[HSE06 on r2SCAN+rVV10 geometries] wurtzite-type AlN with magnesium substituted on 16.7% and titanium on 16.7% of the cation sites, uniform switching path through layered-hexagonal, (0001) film, ε_biax = +2%, one quasirandom Al32Mg8Ti8N48 cell (remark: not checked against measurements): polarization switching barrier = 126.2 meV per formula unit
[PBEsol on HSE06 geometries] HfZrO4 (space group Pc), La on Zr's site next to La on Zr's site, polar orthorhombic phase, Hf and Zr in alternate (001) planes, charge -1, spin 1/2, about C1 symmetry, nucleus: La with 8 O at 2.23 to 2.97 Å, part of the defect, 5.79 Å from the atom with the most spin (remark: this charge is never the stable one): spin density integrated over the atom's Voronoi cell = 0.000 electrons
[ωB97M-V/C-PCM//B3LYP-D4] aqueous cleavage of the Si-H bond of Si(OH)3-H by OH⁻ with N(CH3)4⁺, 1 M pre-complexed etchant, +3 explicit H2O, associative route, alternative to the lowest route found (remark: this method missed its lab check): Gibbs free energy barrier at 25 °C (largest rise from the reactants or any preceding minimum) = 54.3 kJ mol⁻¹
[PW6B95-D3(BJ)//ωB97X-D3(BJ)] the reactant complex of the gas-phase ligand exchange MoI4 + BCl3 → MoClI3 + BCl2I, triplet (remark: not checked against measurements): 298 K enthalpy referenced to the isolated reactants = -15.8 kJ mol⁻¹
[HSE06] beta-Ga2O3 (space group C2/m), Ca on Ga's site next to Si on Ga's site, charge +1, spin 1/2, on the Ga site with 4 O at a mean 1.84 Å and the Ga site with 6 O at a mean 2.00 Å, about C1 symmetry, nucleus: Ca with 6 O at 2.18 to 2.32 Å, part of the defect, 2.32 Å from the atom with the most spin (remark: the isotropic part lacks core polarization): ⁴³Ca Fermi contact coupling = 2.43 MHz, anisotropic ⁴³Ca hyperfine constant b (A∥ = a + 2b) = -0.28 MHz
[transition-state theory on HSE06-D3(BJ)//r2SCAN+rVV10 with a CCSD(T) cluster correction] SiO2(101) surface in the α-cristobalite phase with a silanol number of 4.9 OH/nm² (single silanols), etch step (*CH2)SiF(CH3)2 + H2O(g) → *CH3 + SiF(CH3)2(OH)(g) (H2O breaking the last Si-C back bond), periodic slab with a lateral area of 1.63 nm² (remark: r2SCAN+rVV10 missed its lab check on barriers): log10 of the forward rate per vacant site (s⁻¹) from the gas at a reactant partial pressure of 1 Torr and 25 °C = -28.4, log10 of the forward rate per vacant site (s⁻¹) from the gas at a reactant partial pressure of 1 Torr and 250 °C = -15.2, log10 of the forward rate per vacant site (s⁻¹) from the gas at a reactant partial pressure of 1 Torr and 600 °C = -8.0, log10 k (k in s⁻¹, reaction from the adsorbed state, 25 °C) = -27.1, log10 k (k in s⁻¹, reaction from the adsorbed state, 250 °C) = -9.9, log10 k (k in s⁻¹, reaction from the adsorbed state, 600 °C) = -0.7
[r2SCAN on HSE06 geometries] MgO (space group Fm-3m), Tc on Mg's site, charge 0, spin 1/2, about D4h symmetry, nucleus: Mg with 6 O at 2.09 to 2.12 Å, 2.99 Å from the atom with the most spin, mean of 4 alike: ²⁵Mg nuclear quadrupole coupling constant = 0.96 MHz, spin density integrated over the atom's Voronoi cell = 0.003 electrons
[RPBE on r2SCAN geometries] Pt on Ta's site in amorphous Ru50Ta50, mean over sites (remark: not checked against measurements; a learned potential made the glass; only 2 sites gave a value; sites were chosen for an easy hop of the host's atom): binding energy to a neighboring Ta vacancy (positive = attractive) = 0.05 eV, ΔE‡ for the hop into a neighboring Ta vacancy = 1.15 eV
[DD-PBE0 on HSE06 geometries] hexagonal lanthanum(III) oxide (space group P-3m1), scandium incorporated on the lanthanum sublattice (Sc_{La}), charge +1, spin 1/2, about Cs symmetry, nucleus: La with 7 O at 2.30 to 2.74 Å, 2.74 Å from the atom with the most spin (remark: the isotropic part lacks core polarization): ¹³⁹La Fermi contact hyperfine coupling = -16.1 MHz, anisotropic ¹³⁹La hyperfine coupling constant b (A∥ = a + 2b) = 19.7 MHz
[r2SCAN] hafnium (space group P6_3/mmc), silver interstitial migration: local magnetic moment on Ag in the transition state = 0 Bohr magnetons, relaxation volume ΔV_rel at the transition state = 26.1 Å³, nearest silver-hafnium distance at the transition state = 2.51 Å
[r2SCAN on HSE06 geometries] w-aluminum nitride, vacancy–beryllium complex (Va_{Al}–Be_{Al}), charge -1, spin 3/2, about Cs symmetry, nucleus: N with 3 Al at 1.85 to 1.86 Å, 3.47 Å from the atom with the most spin, mean of 2 alike (remark: a state with opposed spins is lower; the ground state is unsure; in a test radical the isotropic part was over 25% off the all-electron value): isotropic hyperfine parameter A_iso of ¹⁴N = 14.4 MHz, ¹⁴N anisotropic hyperfine constant b (A∥ = a + 2b) = 8.42 MHz
[a mean-field microkinetic model on RPBE//rev-vdW-DF2 (worse than guessing on published processes)] CoAl grown by thermal ALD on Al/Co-terminated CoAl(110) with a Co(TMEDA)Cl2 → AlCl3 → H2 cycle, doses: 10 Pa for 2 s then 100 Pa for 10 s then 100 Pa for 10 s, with 5 s purges, tmeda: tetramethylethylenediamine (remark: this model missed its lab check; the model has no sink for the precursor's carbon, so any that stays limits growth; no growth of CoAl, with solid C favoured; that may be false, as this functional puts deposition too far uphill; not yet steady): net Al deposition per ALD cycle at 200 °C = 0.00 atoms/nm², net Co deposition per ALD cycle at 200 °C = 0.075 atoms/nm²